Calculated properties

We ran r2SCAN on an O atom (bonded to 3 Ga; 2.02 Å from the defect) at an O vacancy (charge +2; the missing O was bonded to 3 Ga; nearest metals Ga at 1.7 Å, Ga at 2.1 Å, Ga at 2.2 Å, Ga at 2.5 Å and Ga at 3.3 Å) in amorphous indium-gallium oxide (1:5 In:Ga) (remark: such values missed their lab check; a learned potential made the glass) and found that its C_Q(¹⁷O) is -2.41 MHz and its asymmetry ηQ of the quadrupole coupling tensor is 0.89.

When the band of the umbrella of CH3 bonded to Hf (one mode per cell) at the reacting site after the step O-H* + Hf(MeCp)2Me(OMe) → O-Hf(MeCp)Me(OMe)* + MeCpH on α-cristobalite SiO2(101) with a single-silanol density of 4.9 nm⁻² (simulation cell of 1.6 nm²) is calculated with r²SCAN+rVV10 (remark: such values missed their lab check in r2SCAN+rVV10; the product may have lower forms), the vibrational frequency in the harmonic approximation is 1165 1/cm and the harmonic frequency of the deuterated isotopologue (D replacing H) is 912 1/cm.

We ran PBEsol on bromine atoms randomly occupying tantalum lattice sites in tantalum [Im-3m, cubic] (N_defects/N_sites = 3.0/100) and found that its density of states at the Fermi level is 1.2 states/(eV atom).

We ran r²SCAN+rVV10 on r²SCAN geometries on an excess Au atom in non-crystalline HfSiO4 (q = +1, cell-to-cell mean) (remark: not checked against measurements; a learned potential made the glass; a lower path may be missing) and found that its barrier for 10 Å migration out of its deepest site is 1.40 eV.